## Bi 4-atom cluster on dimerized Si(100)-(2×1) carrying a single H on every dimer atom, putative global minimum, unreacted with the surface
HSE06+D3(BJ)//r2SCAN+rVV10 results
remark: the same calculation in r2SCAN+rVV10 missed its lab check; rests on an intact structure that is metastable against reacting with the surface
energy released per atom when isolated adatoms aggregate into the cluster (positive if exothermic): 1.81 eV

## 6-atom W nucleus on low-cristobalite SiO₂(101) covered with 4.9 Si-CH₃ moieties per nm², putative global minimum, unreacted with the surface
PBEsol results
remark: the same calculation in r2SCAN+rVV10 missed its lab check; rests on an intact structure that is metastable against reacting with the surface
energy released per atom when isolated adatoms aggregate into the cluster (positive if exothermic): 5.17 eV
energy cost of splitting off one atom as an isolated adatom: 6.79 eV
formation energy per atom relative to the bulk metal: 3.75 eV
average binding energy per atom of the supported cluster, free-atom reference (positive = bound): 5.40 eV
reaction energy for dissociation into adsorbed fragments of 4 and 2 atoms: 7.93 eV
reaction energy for dissociation into adsorbed fragments of 3 and 3 atoms: 8.23 eV

## a 4-atom Pd cluster on bare TiN(111), ending in Ti, lowest form found, unreacted with the surface
r2SCAN+rVV10 results
remark: this method missed its lab check; a larger cell may hold a lower, longer shape; the program warned about an electronic state; the slab's magnetism may be an artefact
energy released per atom when isolated adatoms aggregate into the cluster (positive if exothermic): 0.15 eV
energy cost of splitting off one atom as an isolated adatom: 0.24 eV

## 2-atom tungsten cluster supported on hydroxylated α-Al₂O₃(0001) bearing 15.3 bridging OH per square nanometre, putative global minimum, unreacted with the surface
rev-vdW-DF2 results
remark: the same calculation in r2SCAN+rVV10 missed its lab check; may include a change of the surface itself; rests on an intact structure that is metastable against reacting with the surface
energy released per atom when isolated adatoms aggregate into the cluster (positive if exothermic): 2.10 eV
energy cost of splitting off one atom as an isolated adatom: 4.21 eV
formation energy per atom relative to the bulk metal: 5.37 eV
average binding energy per atom of the supported cluster, free-atom reference (positive = bound): 3.37 eV

## 5-atom gold cluster on the (100) surface of copper, putative global minimum, unreacted with the surface
PBEsol results
remark: the same calculation in r2SCAN+rVV10 missed its lab check; a larger cell may hold a lower, longer shape
energy released per atom when isolated adatoms aggregate into the cluster (positive if exothermic): 0.16 eV
energy cost of splitting off one atom as an isolated adatom: 0.25 eV
formation energy per atom relative to the bulk metal: -0.07 eV
average binding energy per atom of the supported cluster, free-atom reference (positive = bound): 3.81 eV
reaction energy for dissociation into adsorbed fragments of 3 and 2 atoms: 0.15 eV